First-principles data

r²SCAN predicts that Ir3Al4 (R-3m) has a compression modulus of 201 GPa.
r²SCAN predicts that La4GaGe2 (I-42d) has a real part of the relative permittivity at 633 nm of 3.0 and an imaginary relative permittivity (2nk) at 633 nm of 16.
r²SCAN shifted to the HSE06 gap gives copper(I) selenide (P43212) a calculated onset energy in excess of the band gap Eg of 0.25 eV, a direct absorption onset at α = 10 μm⁻¹ of 2.23 eV, an optical absorption coefficient for vertical transitions at a wavelength of 589 nm of 8.3 per μm and an ideal solar cell efficiency for a 0.5 μm thick absorber with direct absorption only of 24.5 %.
r²SCAN gives ScZr2 (C2/c) an unscreened free-carrier plasma energy ħω_p of 2.93 eV, a minimum Drude plasma frequency over polarization directions of 2.85 eV, a lowest bulk plasmon energy of 8.93 eV, a localised surface plasmon Q factor (−ε1/ε2) for 633 nm light of 0.07, an absorptance averaged over the solar spectrum in the opaque limit of 40 % and a light transmittance τv of a 10 nm layer of 18 %.
r²SCAN+SOC predicts that FeIrGa (P-62m) has a magnetic anisotropy energy density of 5.40 MJ/m³, an E_MCA of 1.4 meV per magnetic atom, an anisotropy field Ba of 14 T, a magnetic hardness parameter of 2.74, a theoretical (BH)_max of 180 kJ/m³ and a spin magnetisation of 0.95 T.
r²SCAN+U predicts that K2LaPu3O12 (C2/m) has a minimum plutonium–oxygen bond distance d_min of 1.81 Å, a minimum lanthanum–oxygen bond distance d_min of 2.55 Å and a minimum potassium–oxygen bond distance d_min of 2.64 Å.
r²SCAN predicts that paraelectric lithium tantalate has a n(Ta 5d) per atom summed over filled states of 2.3, a VBM-referenced center of mass of the occupied Ta 5d partial DOS of -3.49 eV, a n(O 2p) per atom summed over filled states of 5.0 and a VBM-referenced center of mass of the occupied O 2p partial DOS of -2.01 eV.
r²SCAN gives dinickel phosphide (P-62m) (remark: metallic, and in good metals electrons carry most of the heat) an electronic thermal conductivity κe at room temperature estimated using the Wiedemann-Franz law of 18 W m⁻¹ K⁻¹, a K/G of 4.92, a longitudinal sound velocity of 5.94 km/s, a shear sound velocity of 2.37 km/s, a mean sound velocity vm of 2.69 km/s, a Debye temperature TD of 361 K and a minimal lattice thermal conductivity (k_min) of 1.2 W m⁻¹ K⁻¹.
r²SCAN+rVV10 gives RbAtF (I4/mmm) an ab-plane effective electron mass of 1.1 m_e and an electron effective mass along the c axis of 0.43 m_e.
r²SCAN predicts that CoInGa2 (Cmcm) has a n(Ga 4s) per atom summed over filled states of 1.1, a DOS-weighted average of E − EF over occupied Ga 4s states of -6.29 eV, a n(Ga 4p) per atom summed over filled states of 2.1 and a DOS-weighted average of E − EF over occupied Ga 4p states of -3.98 eV.
r²SCAN gives Ti5VGa3 (P63/mcm) an E_f of -0.43 eV/atom.
r²SCAN+rVV10 shifted to the HSE06 gap gives LiTl2InCl6 (Fm-3m) a n(0) of 1.94, an ε∞ of 3.75, an index of refraction n for 589 nm light of 1.98, a νd of 30, a direct absorption onset at α = 1 μm⁻¹ of 5.07 eV and a calculated onset energy in excess of the band gap Eg of 0.71 eV.
r²SCAN predicts that Rh3CuAl4 (Pmmm) has an Im ε_inter at ħω = 3 eV of 7.3 and an Im ε_inter at ħω = 5 eV of 6.7.
r²SCAN+rVV10 predicts that Ag2TaF8 (C2/m) has a net magnetic moment μ of 0.09 Bohr magnetons per atom.
r²SCAN predicts that K3(CO3)2 (Pnnm) has a compression modulus of 27 GPa.
r²SCAN+rVV10 shifted to the HSE06 gap gives C10H10N4S (P-1) a direct absorption onset at α = 1 μm⁻¹ of 3.21 eV, a calculated onset energy in excess of the band gap Eg of 0.12 eV, a direct absorption onset at α = 10 μm⁻¹ of 3.32 eV, an optical absorption coefficient for vertical transitions at a wavelength of 589 nm of 0.00 per μm and an ideal solar cell efficiency for a 0.5 μm thick absorber with direct absorption only of 2.6 %.
r²SCAN+U predicts that BiMnRuO6 (P42nm) has a volume per atom of 11.9 A^3/atom.
r²SCAN+U predicts that BaAg2MnV2O8 (P-3) has an energy above the hull (EAH) of 8 meV per atom and a mass per unit volume of 5.43 g/cc.
r²SCAN+U gives NiTiO3 (P1) an effective density of states in the valence band at room temperature of 2.2e+20 cm^-3, a VB1–VB2 splitting in the spin channel of the VBM of 0.32 eV and an E_VBM − E_VBM(opposite spin) of 0.25 eV.
r²SCAN predicts that Ca11Re4O24 (I41) has a net magnetic moment μ of 0.05 Bohr magnetons per atom.
r²SCAN gives Sr4SnBi (P4/mmm) a minimum strontium–tin bond distance d_min of 3.42 Å and a minimum strontium–bismuth bond distance d_min of 3.49 Å.
r²SCAN shifted to the HSE06 gap gives BaNpO4(OH)·H2O (P-1) a n(0) of 1.84, an ε∞ of 3.40, an index of refraction n for 589 nm light of 1.88, a static electronic birefringence of 0.219, a birefringence (λ = 589 nm) of 0.233 and a νd of 29.
r²SCAN gives K3Au5In (Imma) a 400–700 nm absorption cross section per volume of a sphere in water in the small-particle limit of 24 μm²/μm³ and a 700–1350 nm absorption cross section per volume of a sphere in water in the small-particle limit of 6.0 μm²/μm³.
r²SCAN gives Ag3CuO2 (R-3m) a volume per atom of 16.6 A^3/atom.
r²SCAN+rVV10 shifted to the HSE06 gap predicts that Na2CaMgSb2 (Pmc21) has a calculated onset energy in excess of the band gap Eg of 0.30 eV, a direct absorption onset at α = 10 μm⁻¹ of 2.43 eV, an optical absorption coefficient for vertical transitions at a wavelength of 589 nm of 2.3 per μm and an ideal solar cell efficiency for a 0.5 μm thick absorber with direct absorption only of 24.0 %.
r²SCAN gives Ag4InGa3 (Imm2) an average Bader charge of Ag of -0.17 e, an average Bader charge of In of 0.31 e and an average Bader charge of Ga of 0.13 e.
r²SCAN gives Ho6BiO12 (R-3) a total spin magnetization (SOC included, 4f moments excluded) of 0.99 μB per formula unit.
r²SCAN predicts that Mg7Zn2Ga2 (C2/m) has a minimum zinc–gallium bond distance d_min of 2.73 Å, a minimum magnesium–zinc bond distance d_min of 2.74 Å and a minimum magnesium–gallium bond distance d_min of 2.78 Å.
r²SCAN gives tantalum borate (I41/amd) an electron DOS mass mde of 11 m_e, a NC (300 K) of 9.7e+20 cm^-3, an energy difference between the first and second conduction bands of 0.37 eV, an effective mass of holes of 2.0 m_e, a mdh* of 3.3 m_e and an effective density of states in the valence band at room temperature of 1.5e+20 cm^-3.
r²SCAN+rVV10 predicts that CeBr2Cl (Cmcm) has a calculated minimum direct band gap of 1.03 eV.
r²SCAN predicts that Au2Zn2Al (Pmmn) has a partial DOS of Au 5d states at EF per eV and Au atom of 0.068, a partial DOS of Zn 3d states at EF per eV and Zn atom of 0.008 and a partial DOS of Al 3p states at EF per eV and Al atom of 0.45.
r²SCAN+rVV10 gives C19H16N2O4 (P1) an energy above the hull (EAH) of 199 meV per atom, a cohesive energy per atom of 5.20 eV/atom and a mass per unit volume of 1.51 g/cc.